Computed values

Formula, Space group, Case, Method, Result
Nb2WMoO8 (niobium tungsten molybdenum oxide), C2/m, -, HSE06, net magnetization 0.12 μB per atom
HfWO5 (hafnium tungsten oxide), Pm, +3.6% shear strain between [010] and [001], r2SCAN, theoretical minimum direct band gap 2.132 eV